Computed values

TlPb2Cl7 (100) surface [C2/m]; r2SCAN+rVV10; IP 7.95 eV
NV⁻ in diamond with cap Si+Si+Si at (+0.3, +0.3, 0)% strain; VASP (HSE06); ZFS parameter D 2878 MHz; transverse zero-field splitting E 1.16 MHz; Fermi contact interaction for carbon-13 at C1 101 MHz; b(¹³C) at C1 28.2 MHz